monoclinic K2Bi8Se13 [C2/m] by r²SCAN+rVV10 -> electron effective mass m_n* (density of states) 0.30 m₀, effective density of states in the conduction band at 300 K 4e+18 cm^-3, CB1–CB2 separation 0.49 eV, hole effective mass m_h* 1.4 m₀, m*_DOS,h 2.9 m₀, effective valence band density of states (300 K) 1.3e+20 cm^-3
trigonal Na14Mg2S9 [P-3] by r²SCAN -> electron effective mass m_n* (density of states) 0.33 m₀, effective density of states in the conduction band at 300 K 4.7e+18 cm^-3, CB1–CB2 separation 1.36 eV, hole effective mass m_h* 5.9 m₀, m*_DOS,h 7.5 m₀, effective valence band density of states (300 K) 5.2e+20 cm^-3